Simulation summary

With r2SCAN+rVV10, we obtain for the band of the symmetric N-H stretch of hydrogen-bonded NH2 bonded to Si (one mode per cell) at the reacting site after the step Mo(CO)6 → Mo(CO)5* + CO on β-Si3N4(0001) functionalized with NH2 at 6.0/nm² and NH at 6.0/nm² (1.5 nm² cell) (remark: such values missed their lab check in r2SCAN+rVV10; the product may have lower forms; rough for a hydrogen-bonded group) a Morse-estimated fundamental ν01 of 3352 1/cm.